First-principles data

Formula	Symmetry	System	Method	Remark	Result
orthorhombic Hg2GeO4	Fddd, no. 70	freestanding sheet, 1-layer slab	optB88-vdW	-	electron affinity 4.12 eV
HfSSe	-	freestanding sheet	GGA-PBEsol	doubtful	electron affinity 5.74 eV
cubic TbLaCo4	F-43m, no. 216	Sr atom occupying a Tb lattice site, 1 in every 4 substituted	GGA-PBEsol	-	density of states within about 0.4 eV of the Fermi level 1.972 states/eV per atom; spin polarisation near the Fermi level -60.52 %; net spin moment of the cell 27.26 μB; largest spin moment on one atom 5.853 μB
rhombohedral MoAsBr	R3m, no. 160	-	PBE+D3(BJ)	-	volume 19.7 Å³/atom
trigonal Si3CGe2	P3m1, no. 156	neutral Si self-interstitial, pure-element reservoirs, 24-atom supercell	GGA-PBE	doubtful: it includes the strain energy of another functional's geometry	formation energy 1.30 eV
cubic MgCdCr4Se8	F-43m, no. 216	-	PBE+U	-	magnetic moment 0.86 μB/atom
(11-20) rhombohedral NiHgAl4 surface	R-3m, no. 166	slab thickness = 4.1 Å	DFT-LDA	-	work function 4.15 eV
WMo	P21/m	(001) surface, 5.1 Å film	GGA-PBEsol	-	work function 4.38 eV
tetragonal ordered Al0.25In0.75	I4/mmm, no. 139	-	r²SCAN	-	density of states within about 0.4 eV of the Fermi level 0.403 states/eV per atom
tetragonal ordered Ge2.5Si0.5N4	I-4, no. 82	-	PET-MAD-S 1.6 (machine-learned potential)	-	bulk modulus 220 GPa
NiAs-type PtSn	P63/mmc, no. 194	Ga atom occupying a Pt lattice site, 1 in every 16 substituted	GGA-PBEsol	-	substitution energy 1.46 eV
cubic CuAu7	Fm-3m, no. 225	-	GGA-PBE	-	formation energy 0.00 eV/atom
rhombohedral ordered Mg0.5Zn0.5O	R-3m, no. 166	neutral vacant Mg site, pure-element reservoirs, 28-atom supercell	PBE+D3	doubtful: it includes the strain energy of another functional's geometry	formation energy 7.77 eV
IrRhO4	Cmmm	-	MACE-MPA-0 (machine-learned potential)	-	shear modulus (Hill average) 73.41 GPa; Young's modulus (Hill average) 198.1 GPa; highest zone-centre vibration of the computed cell 630.7 cm⁻¹; Poisson's ratio (Hill average) 0.349; longitudinal speed of sound in a polycrystal 5.931 km/s; transverse speed of sound in a polycrystal 2.855 km/s
(11-20) rhombohedral ordered In0.5Al0.5Sb surface	R3m, no. 160	slab thickness = 9.1 Å	HSE06@PBE	-	electron affinity 3.65 eV
monoclinic NaLi4ReO6	C2, no. 5	-	r²SCAN	-	formation energy -2.09 eV/atom
BaNaP6	Cm	Ta substituting for Na, 1 in 4	DFT-LDA	-	density of states within about 0.4 eV of the Fermi level 0.299 states/eV per atom
monoclinic ordered Si0.5Sn0.5	C2/m, no. 12	-	GGA-PBEsol	-	volume 26.9 Å³/atom
rhombohedral GaVC2	R3m, no. 160	-	MACE-MPA-0 (machine-learned potential)	-	lowest optical phonon at the zone centre (negative if imaginary) 127.6 cm⁻¹
(11-20) rhombohedral Hg2Zn3S4Se surface	R3m, no. 160	slab thickness = 4.0 Å	PBEsol+D3	-	electron affinity 3.58 eV
rhombohedral ordered In0.5Ga0.5Se	R3m, no. 160	-	PBEsol+D3(BJ)	-	theoretical smallest direct gap 0.389 eV
trigonal AlBN2	P3m1, no. 156	neutral vacant N site (next to 1 B), -1% biaxial (0001) strain, 36-atom supercell, elemental reference states	GGA-PBE	doubtful: it includes the strain energy of another functional's geometry	formation energy 4.25 eV
(100) orthorhombic ordered HgSe0.4Te0.6 surface	Imm2, no. 44	slab thickness = 4.6 Å	PET-OMat-S (machine-learned potential)	-	surface energy 0.07 J/m2
(101) tetragonal ditantalum silicide surface	I4/mcm, no. 140	slab thickness = 9.8 Å	GGA-PBEsol	-	density of states within about 0.2 eV of the Fermi level 0.821 states/eV per atom